Simulation summary

We ran HSE06 on r2SCAN geometries on an O atom (bonded to 1 In, 2 Ga and 1 Zn at 1.86 to 2.20 Å) in InGaZnO₄ (amorphous, quench rate = 270 K/ps) (quenched structure 7, no defects) (remark: such values missed their lab check; a learned potential made the glass; the sign means little, as η is near 1) and found that its ¹⁷O C_Q is 1.81 MHz.
We ran r2SCAN+rVV10//rev-vdW-DF2 on O₂ adspecies on the Si termination of NiSi₂(111) (remark: the same calculation in rev-vdW-DF2 missed its lab check on binding energies; some starts fell apart, so it may be short-lived) and found that its ΔG of adsorption at 200 °C and a pressure of 10 Pa, harmonic adsorbate model is -0.73 eV, its ΔG of adsorption at 300 °C and a pressure of 10 Pa, harmonic adsorbate model is -0.50 eV and its ΔG of adsorption at 400 °C and a pressure of 10 Pa, harmonic adsorbate model is -0.28 eV.
We ran rev-vdW-DF2 with HSE06 band edges on a silicon dopant on a fluorine site in rhombohedral aluminium trifluoride (using elemental reference phases for the atomic chemical potentials) (remark: not checked against measurements) and found that its E_form (EF at midgap) is 8.79 eV and its equilibrium charge state for a mid-gap Fermi level is 1 e.
When the reaction [C4H10O3P]* + Mo(cht)(CO)3 → [C4H10O3P]Mo(cht)(CO)2* + CO (Mo(cht)(CO)3 = tricarbonyl(cycloheptatriene)molybdenum) at a full inhibitor layer of butylphosphonic acid (bound by BuPO3H2 → PC4H10O3* + ½ H2; 5.6 per nm²), less one molecule per cell, on clean TiN(100) (1.78 nm² of surface per supercell) is calculated with optB88-vdW//r2SCAN+rVV10 (remark: not checked against measurements; a higher saddle may lie on the way; a spectator ligand has slipped on or left its metal; its electronic state is in doubt), the Ea from the adsorbed state is 3.51 eV.